- Hf4Mo2Ga3C3 [C2/c]: r²SCAN Hf 5d contribution to N(EF) in states per eV per Hf atom 0.34, Mo 4d contribution to N(EF) in states per eV per Mo atom 0.59, Ga 4s contribution to N(EF) in states per eV per Ga atom 0.012, Ga 4p contribution to N(EF) in states per eV per Ga atom 0.13, C 2p contribution to N(EF) in states per eV per C atom 0.065